Computed values

- SnGe3C2 (P3m1): PET-MAD-S 1.6 (machine-learned potential) C44 60.22 GPa, Hill-averaged Poisson ratio 0.243, hardness (Vickers, empirical estimate) 9.781 GPa, longitudinal sound velocity v_l (polycrystalline) 5.660 km/s, v_t (polycrystal) 3.299 km/s, Θ_D (elastic) 425.6 K
- ScZrPd6 (P4/mmm), neutral antisite Zr on the Pd sublattice (next to 8 Pd and 4 Sc), supercell of 32 atoms: mTASK (remark: doubtful) DOS within ~0.4 eV of E_F 0.314 states/eV per atom
- AgCu5 (Amm2): r2SCAN formation energy from the elements 0.09 eV atom⁻¹
- HfPdCu (P4/nmm), Co substituting for Pd, substituted fraction x = 1/8: r2SCAN substitution energy E_sub 1.36 eV